amorphous InGaZnO4, Zn atom (bonded to 4 O; 2.90 Å from the defect) at interstitial H (charge +1; as a hydroxyl; nearest metals Zn at 2.4 Å, In at 2.7 Å, In at 2.9 Å, Zn at 2.9 Å and In at 2.9 Å) by r2SCAN (remark: such values missed their lab check; a learned potential made the glass; includes a lasting rearrangement of the glass) → C_Q(⁶⁷Zn) 12.6 MHz, ηQ 0.58
the reaction CH3C* → CH3* + C* on Si-terminated CoSi2(111) by r2SCAN+rVV10//rev-vdW-DF2 (remark: not checked against measurements; the surface itself rearranges) → reaction energy relative to isolated adsorbed species, without coadsorbate interactions 0.49 eV
BN [F-43m], As on B's site, charge +2, no free-carrier scattering, 1e20 defects/cm³ by r2SCAN + T-matrix and Boltzmann transport (remark: this method missed its lab check on dopants that give free carriers; the defect's scattering is probably a little low) → lattice thermal conductivity suppression (1 − κL/κL,0) at 300 K 58 %, additional thermal resistivity at 300 K 1.7 m K/kW
TiN(111), with a full layer of O in the places of the next N, and H on one O in three, reaction Ru(chd)(CO)3 → Ru(chd)(CO)2* + CO (Ru(chd)(CO)3 = tricarbonyl(1,3-cyclohexadiene)ruthenium), 0.93 nm² cell, gas at 10 Pa by transition-state theory on optB88-vdW//r2SCAN+rVV10 (remark: r2SCAN+rVV10 missed its lab check on sticking probabilities) → log10(net TOF / s⁻¹) at 150 °C, without competing reactions -7.7, log10(net TOF / s⁻¹) at 250 °C, without competing reactions -6.2, log10(net TOF / s⁻¹) at 350 °C, without competing reactions -5.1, log10(net TOF / s⁻¹) at 450 °C, without competing reactions -4.3
dissociation of adsorbed AlHF2 into AlHF* and F* on Al-terminated Al3Ta(110) by rev-vdW-DF2 (remark: this method missed its lab check; the top lies below the separated reactants or products) → ETS − EIS, with the adsorbed reactant as initial state 0.68 eV, transition-state energy referenced to the vapor-phase reactant -1.42 eV
CuAl [C2/m], randomly placed Al vacancies, 3.0 per 100 lattice sites, or 6% of the Al sites by PBEsol → closest Al···Al contact 2.77 angstrom, minimum Al–Cu nearest-neighbor distance 2.33 angstrom, closest Cu···Cu contact 2.43 angstrom
solute Si(CH3)2(NH2)-NHSiH3 in liquid H2O, dash indicates the target bond, before onset of attack by ωB97M-V/SMD//B3LYP-D4 → Si-N Wiberg bond order (bond to the leaving group) 0.73, IAO charge on the central Si atom 1.62 e, leaving-nitrogen IAO charge -1.20 e, highest occupied molecular orbital (HOMO) energy -9.219 eV, lowest unoccupied molecular orbital (LUMO) energy (state may be diffuse) 0.959 eV
interstitial hydrogen near the interface between amorphous Al2O3 and the underlying amorphous InGaZn4O7, host a-Al2O3, depth from interface 2: 1.5 Å, bonded neighbors: 1 O at q = +1, 2 Al at q = -1 by HSE06 (remark: one site in one model; this method missed its lab check) → isotropic HFCC (1H) of the atom with the largest spin population, charge state 0 796.9 MHz
pair of neutral Sn and Te atoms in vacuum, lowest-energy electronic state found by scalar-relativistic r2SCAN → energy spacing of the two most stable electronic configurations identified at an interatomic distance of 0.7 Å 0.61 eV, energy spacing of the two most stable electronic configurations identified at an interatomic distance of 0.8 Å 0.21 eV, energy spacing of the two most stable electronic configurations identified at an interatomic distance of 0.9 Å 0.53 eV
PbSc3C [Pm-3m], relaxed using the r2SCAN functional by r2SCAN → product of bulk resistivity and electron mean free path, ρ₀λ, for constant mean free path 20.1 ×10⁻¹⁶ Ω m²
I-doped Ru(0001) (one substitutional I in the topmost layer), structural relaxation displaces iodine from the site by rev-vdW-DF2 → vertical offset of I above the highest atoms of the clean substrate 1.29 angstrom, distance of I from the ideal lattice position 1.29 angstrom, closest iodine–ruthenium contact distance 3.03 angstrom, net Bader charge of I -0.18 e, maximum atomic displacement d_max in the host 0.07 angstrom
Al3Ni2 [P-3m1], Cu in an interstitial position (Cu_i) by RPBE (remark: not checked against measurements) → E_f − E_f,min for Cu sites, Ni-rich limit bounded by zero native defect formation energy 0.00 eV, E_f − E_f,min for Cu sites, Al-rich limit bounded by zero native defect formation energy 0.75 eV, defect formation energy relative to the lowest-energy Cu site, with chemical potentials halfway between their extremes 0.30 eV
N-adsorbed RhSi(011) (MnP-type, Si-terminated, axes b < a < c), slab cell with a surface area of 1.58 nm² by rev-vdW-DF2 (remark: not checked against measurements; the surface itself rearranges; at best metastable in rev-vdW-DF2; may be far too high, as forms that rebuild the surface were set aside) → E_f per adsorbate at 12.6 nm⁻² (average, referenced to N2(g)) 0.61 eV
interstitial H at the coincidence interface of tetragonal MoSi2(110) with Ta-terminated WC-type TaN(0001), one solute atom per 0.71 nm², matched at 4:9 surface cells, rotated by 0.1°, TaN strained by 2.8% and 2.5% by r2SCAN (remark: this method missed its lab check; an idealized interface, with no sites tried inside the TaN; the host has moments that may be an artifact; the conductor would break within itself first) → Rice-Wang ΔW_sep per solute, solute retained on the cleaved TaN surface (< 0 embrittling) -1.61 eV, W_sep(segregated) − W_sep(clean) per unit area, solute on the TaN fracture surface -0.36 J/m^2
copper [Fm-3m], (111) cleavage through a layer of substitutional Sn on Cu sites, Γ_Sn = 4.52 nm⁻² (1 per 4 primitive 2D cells), cell charge q = 0, cleaved between atomic planes spaced by 2.06 Å by RPBE on rescaled r2SCAN geometries (remark: not checked against measurements) → rigid ΔW_sep per Sn atom (doped minus pure crystal) -0.95 eV, ideal cleavage strength (rigid separation, estimated at the opening where the r2SCAN stress peaks) 13.2 GPa, peak traction change Δσ_max/σ_max,0 relative to the pure crystal (estimated at the r²SCAN peak opening) -23.9 %
the gas-phase dissociative electron attachment e⁻ + GeCl2(NH2)2 → GeCl(NH2)2 + Cl⁻ by PBE0-D3(BJ)//ωB97X-D3(BJ) (remark: not checked against measurements) → minimum energy thermochemically required for the reaction at 0 K 0.53 eV